Simulation summary

## unmodified copper (111), ordered monolayer of the carboxylic acid C13H26O2 (R-COOH → RCOO* + ½ H2, R = dodecyl), 5.21 × 10¹⁴ molecules/cm², 2 per cell
rev-vdW-DF2 results
remark: this kind of calculation missed its lab check; such changes were mostly too negative
WF shift vs. uncoated substrate: -1.05 eV